1. cyclo[CH2CHCHCHCHCH] adsorbed on the mixed Si/Ti termination of C54-TiSi2(131), axes labelled a < b < c: rev-vdW-DF2 minimum adsorbate–surface C–Ti distance 2.25 Å, minimum adsorbate–surface C–Si distance 1.97 Å, longest C-C bond length in the adsorbate 1.53 Å